First-principles data

bare CoSi2(111), ending in a Si-Co-Si trilayer, surface Si atom (bonded to 3 Co and 3 Si, and to C of the adsorbate; level with the adsorbate-free surface's top heavy atom; one of 2 alike) beside reacted AlEt3 (split into C2H5Al (on Co and Si) and 2 × C2H5 (on Si)), coverage 0.91 per nm² by PBEsol ΔSCF on r²SCAN+rVV10 geometries (remark: its lab check passed, but had no case like this; other products may be lower) -> core-level Si 2p3/2 binding energy (from the Fermi level, calibrated to one measured line) 99.25 eV, core-level Si 2p3/2 binding-energy shift (relative to the substrate's own line) -0.33 eV
H loss from adsorbed Mo(NH2)I4 to give Mo(NH)I4* and H* on β-Mo2N(001) with Mo/N termination by r²SCAN+rVV10//rev-vdW-DF2 (remark: the same calculation in rev-vdW-DF2 missed its lab check) -> activation barrier from the adsorbed reactant 1.33 eV
HCN adsorbed on Si-terminated hexagonal MoSi2(10-11) by detailed balance with unit sticking on rev-vdW-DF2 (remark: this method missed its lab check on binding energies) -> log10 of the desorption rate constant in s⁻¹ (200 °C) -3.9, log10 of the desorption rate constant in s⁻¹ (300 °C) -0.2, log10 of the desorption rate constant in s⁻¹ (400 °C) 2.4
reaction [TiOF(OH)3]²⁻ + HF ⇌ [TiOF2(OH)2]²⁻ + H2O in aqueous solution by r²SCAN-D4/SMD//B3LYP-D4 with no outer waters (remark: not checked against measurements, and ωB97M-V/SMD's mean absolute error on binding constants is 8.1 log units) -> log10 of the equilibrium constant at 25 °C 12.4
aqueous cleavage of the Si-O bond of Si(OH)2(O⁻)-OSiH3 (a cluster model of SiO2 in an alkali) by water, neat H₂O, associative path, 3 added explicit H₂O by ωB97M-V/C-PCM//B3LYP-D4 (remark: this method missed its lab check; the change with temperature is unreliable) -> log10 of the Eyring rate per bond in s⁻¹ (80 °C, in pure water) 5.3, log10 of the Eyring rate per bond in s⁻¹ (160 °C, in pure water) 6.6
Si(111) with each topmost Si atom capped by a single H, band of the Mo-Cl stretch of Cl bonded to Mo (mixed with the skeletal bend at Mo bonded to Cl, two O and Si; one mode per cell) at the reacting site after the step Si-H* + MoO2Cl2 → Si-MoO2Cl* + HCl, in-plane cell area of 1.2 nm² by DFT-PBEsol (remark: the product may have lower forms) -> mean length of the stretching bonds 2.247 Å
bond-breaking step that turns adsorbed SiCl3I into adsorbed SiCl2I plus chlorine adatom on Ni/Si-terminated NiSi(111) by rev-vdW-DF2 (remark: this method missed its lab check) -> activation barrier from the adsorbed reactant 0.67 eV, energy of the transition state relative to the gas-phase reactant 0.10 eV
amorphous In-Ga-Zn oxide (In:Ga:Zn = 2:2:1), 28 Ga atoms, defect-free, quenched sample 5 by DFT (r2SCAN) (remark: not checked against measurements; a learned potential made the glass) -> standard deviation over atoms of the initial-state Ga 1s shift 0.25 eV, lowest initial-state Ga 1s binding-energy shift (relative to their mean) -0.39 eV, highest initial-state Ga 1s binding-energy shift (relative to their mean) 0.49 eV